Calculated properties

r2SCAN predicts that La2Mg4CuAg intermetallic (Amm2) has a La 5d partial density of states at the Fermi level per eV per La atom of 1.25, a La 4f partial density of states at the Fermi level per eV per La atom of 0.10, a Cu 3d partial density of states at the Fermi level per eV per Cu atom of 0.048 and an Ag 4d partial density of states at the Fermi level per eV per Ag atom of 0.028.

r2SCAN predicts that FeZn8 intermetallic (I4/mmm) has a maximum spin moment within an atomic sphere of 2.59 μ_B.

r2SCAN shifted to the HSE06 gap + SOC gives lithium mercury iodide (LiHgI3) (Cmc21) a long-wavelength refractive index of 2.23, an electronic contribution to the dielectric constant of 4.95, a n(589 nm) of 2.42, an optical birefringence (λ → ∞) of 0.164, a 589 nm birefringence of 0.210 and a lowest photon energy with direct absorption coefficient α_dir ≥ 1 μm⁻¹ of 2.45 eV.

r2SCAN+U predicts that calcium titanium oxide (CaTi2O4) (Cmcm) has an elastic constant C44 of 99.7 GPa, an elastic constant C55 of 86.9 GPa and an elastic constant C66 of 138 GPa.

r2SCAN predicts that SrMg2Zn2In2 (R-3m) has a bare plasma frequency ω_pl of 4.23 eV, an RMS Fermi velocity of 7.90 ×10⁵ m/s, a ρλ of 22.7 ×10⁻¹⁶ Ω m², a minimum plasma frequency of 2.98 eV, a largest principal plasma frequency of 4.73 eV and a resistivity × MFP along the best axis of 19.1 ×10⁻¹⁶ Ω m².

r2SCAN predicts that Hf2IrPd intermetallic (C2/m) has an elastic constant C11 of 278 GPa, an elastic constant C12 of 148 GPa, an elastic constant C13 of 148 GPa, an elastic constant C22 of 160 GPa, an elastic constant C23 of 145 GPa and an elastic constant C33 of 262 GPa.

r2SCAN+rVV10 predicts that cesium gadolinium manganese selenide (CsGdMnSe3) (Cmcm) has a Cs 5p PDOS per atom integrated over occupied states of 6.0, an occupied Cs 5p band centre relative to the VBM of -7.98 eV, a Gd 5d PDOS per atom integrated over occupied states of 1.9, a Gd 4f PDOS per atom integrated over occupied states of 7.1, an occupied Gd 4f band centre relative to the VBM of -4.49 eV and a Mn 3d PDOS per atom integrated over occupied states of 5.4.

r2SCAN+rVV10 predicts that mercury cadmium chloride (HgCd5Cl12) (C2/m) has a Cd–Cl nearest-neighbor distance of 2.64 Å and a Hg–Cl nearest-neighbor distance of 2.68 Å.